Crystal & Symmetry & Case & Method & Remark & Result \\
\hline
CsPdBr$_3$ & C2/c, #15 & - & PET-OMAD-S (machine-learned potential) & - & G$_{VRH}$ 4.77 GPa; polycrystalline Young's modulus (Hill) 12.28 GPa; ν$_H$ 0.288; longitudinal sound velocity v$_l$ (polycrystalline) 1.846 km s⁻¹; transverse wave speed c$_T$ in a polycrystalline solid 1.006 km s⁻¹; elastic-constant Debye temperature T$_D$ 103.4 K \\
BaSrBiAt(11$\bar{2}$0) & R3m, #160 & 10.0 Å thick layer & sX-LDA & - & calculated band gap 0.83 eV \\
Sr$_2$PbS$_3$ & C2/c, #15 & - & DFT (PBEsol) & - & mean atomic volume 26.4 Å3/atom \\
NiAu2 & I4/mmm & - & DFT (PBEsol) & - & compression modulus 187 GPa \\
Zn3SSeTe & Imm2 & - & PET-OMAD-S (machine-learned potential) & - & mean atomic volume 23.0 Å3/atom \\
TiVO$_4$(001) & C2/m, #12 & 12.3 Å thick layer & hybrid DFT (HSE06) & - & ionization energy 7.53 eV \\
Mn$_5$FeCo$_6$(010) & Cmmm, #65 & 11.9 Å thick layer & HISS & - & N(E) within ~0.2 eV of E$_F$ 0.348 states/eV per atom; degree of spin polarisation around E$_F$ -42.31 %; largest single-site spin moment (m$_{max}$) 4.018 Bohr magnetons \\
BiIn3Se6 & P21/m & (010) surface, 8.3 Å film & HSE12 & - & conduction band minimum below the vacuum level 3.90 eV \\
Tl$_4$InBr$_5$(110) & I4/m, #87 & 22.0 Å thick layer & hybrid DFT (HSE06) & - & calculated lowest direct band-gap energy E$_{dir}$ 2.708 eV \\
ScZrRuIr & F$\bar{4}$3m, #216 & - & hybrid DFT (HSE06) & - & calculated band gap 0.00 eV \\
Co$_3$Ni$_2$Si$_5$(110) & P4/mmm, #123 & 7.9 Å thick layer & mBEEF & - & calculated band gap 0.00 eV \\
AgInSe$_2$ & R$\bar{3}$m, #166 & Pb-for-In substitution, 1 out of 7 & WC & doubtful: it includes the strain energy of another functional's geometry & ΔE$_{sub}$ -0.02 eV \\